DFT results

We ran Stillinger-Weber (force field) on Cd2Zn2S3Se (space group Cmm2, #35) (+3.6% strain along [010], no Poisson relaxation) and found that its energy difference ΔE with respect to the unstrained lattice is 11.42 meV atom⁻¹ and its σ_uniaxial (tensile > 0) is 4.323 GPa. We ran r2SCAN+D3(BJ)-ATM on AgIn3As2Se2 (space group P-4m2, #115) (remark: doubtful: the gap is so narrow that the bands may be crossed or inverted) and found that its calculated E_g is 0.07 eV. We ran r²SCAN on Ca2Mg2SiGe (space group Pmc2_1, #26) and found that its B_0 is 52 GPa. When Ca3Mg2Cu2As4 (space group P-3m1, #164) is calculated with HSE (remark: without LO-TO splitting), the ω_max(Γ) is 299 cm^-1. We ran MACE-MPA-0 (machine-learned potential) on CaCdOSe (space group P63mc) and found that its C44 is 27.63 GPa, its Poisson's ratio (Hill) is 0.300, its longitudinal acoustic velocity (polycrystalline average) is 4.471 km/s, its shear sound speed (polycrystalline) is 2.391 km/s and its Debye temperature from elastic constants is 286.3 K. When PtB (platinum monoboride) (space group P6_3/mmc, #194) is calculated with DFT-LDA, the mean density of states in a window of roughly ±0.2 eV centred on E_F is 0.499 states/eV per atom and the average Fermi velocity is 5.308 10⁵ m/s. We ran MACE-MPA-0 (machine-learned potential) on WSi2 (tungsten silicide) (space group Fddd, #70) and found that its minimum optical phonon frequency ω_min at the Γ point (imaginary modes negative) is 128.6 cm^-1. When CaNiSi2 (space group P6_3/mmc, #194) is calculated with r²SCAN, the ΔE_f is -0.60 eV atom⁻¹.